Simulation summary

Q: What does hybrid DFT (HSE06) give for a pair made of a N-on-O substitution and a Ti-on-Hf substitution (N$_\text{O}$–Ti$_\text{Hf}$) in polar orthorhombic hafnium(IV) oxide (space group Pca2$_1$, #29) (lowest-energy configuration for each charge state) (remark: not checked against measurements)?
A: The change in defect formation energy at -1.5% volumetric strain under hydrostatic deformation, charge state -1, Fermi level at the VBM is -32 meV, the change in defect formation energy at +1.5% volumetric strain under hydrostatic deformation, charge state -1, Fermi level at the VBM is 15 meV, the change in defect formation energy at -2% biaxial strain in the (001) plane for charge state -1, with the Fermi level at the VBM is -150 meV, the change in defect formation energy at +2% biaxial strain in the (001) plane for charge state -1, with the Fermi level at the VBM is -7 meV, the strain-induced shift in formation energy for charge state q = -1 with E$_F$ at the valence band maximum, uniaxial stress along [100], ε = -1% is -22 meV and the strain-induced shift in formation energy for charge state q = -1 with E$_F$ at the valence band maximum, uniaxial stress along [100], ε = +1% is 7 meV.

Task: estimate the RPBE//rev-vdW-DF2 result for the elementary step *SiI$_2$N(C(CH$_3$)(NCH(CH$_3$)$_2$))(CH(CH$_3$)$_2$) → *SiIN(C(CH$_3$)(NCH(CH$_3$)$_2$))(CH(CH$_3$)$_2$) + *I on δ-Ni$_2$Si(100) (Ni-terminated, axes b < a < c) (remark: not checked against measurements).
Answer: reaction energy with each species adsorbed separately -1.37 eV